In2Ti2O7 (indium titanium oxide) (space group Fd-3m, No. 227) by r2SCANh → calculated band gap 1.91 eV
Sr3GeS2 (space group C2/m, No. 12) by r2SCAN+rVV10 → calculated band gap 0.51 eV
V6GeAs (space group Pm-3, No. 200) by r2SCAN+rVV10 → calculated band gap 0.00 eV
BaCu3Sn4O12 (barium copper tin oxide) (space group Im-3, No. 204) by r2SCAN+U → calculated band gap 2.02 eV